First-principles data

With hybrid DFT (HSE06), we obtain for AmBr3 (P63/m) (remark: doubtful) a theoretical energy band gap of 1.56 eV.

Calculations on In4GaP3As2 (Imm2) (+1% biaxial strain in the (001) plane) with hybrid DFT (HSE06) yield a theoretical energy band gap of 1.02 eV.

Calculations on Si (silicon) (#63) with GFN1-xTB (tight binding) (remark: doubtful) yield a theoretical energy band gap of 0.00 eV. When Si (diamond structure, Fd-3m) is measured, the band gap is 1.1 eV (0 K).

Calculations on In3Sn (#194) with DFT (r2SCAN) yield a theoretical energy band gap of 0.00 eV. As measured, In3Sn (I4/mmm) has a band gap of 0 eV (a metal, no gap).

With DFT-LDA, we obtain for Ge3Hf4SiTi2 (#38) (ε = +2.4% along [100], all other strain components zero) a theoretical energy band gap of 0.00 eV.

With hybrid DFT (HSE06), we obtain for Ag2MoPt4Ti (#115) (using the TiMoCo4Ag2 cell parameters) a theoretical energy band gap of 0.00 eV.

With hybrid DFT (HSE06), we obtain for Ca2ZrTiN4 (P4mm) a theoretical energy band gap of 2.15 eV.

With hybrid DFT (HSE06), we obtain for AgCuCd4 (C2/m) a theoretical energy band gap of 0.00 eV.